Computed values

Q: What does r²SCAN give for a Zn atom (bonded to 4 O; 3.38 Å from the defect) at an O vacancy (charge 0; the missing O was bonded to 3 In; nearest metals In at 1.8 Å, In at 1.9 Å, In at 2.3 Å, Zn at 3.1 Å and Zn at 3.2 Å) in amorphous In-Zn oxide (In:Zn = 1:5) (remark: not checked against measurements; a learned potential made the glass; with the core hole its sign may differ)?
A: The ΔE_B(Zn 1s, initial state) with respect to the pristine-film Zn average is 0.12 eV and the initial-state chemical shift of the Zn 1s XPS binding energy from the same atom's defect-free value is 0.01 eV.

Q: What does GGA-PBEsol give for a single Mo adatom on W(110) with 0.25 ML Pd substituted into the top layer (remark: not checked against measurements; the added element's arrangement is assumed)?
A: The E_d (hopping, easiest direction) is 1.317 eV and the exchange-mechanism migration barrier of the adatom at the surface is 1.028 eV.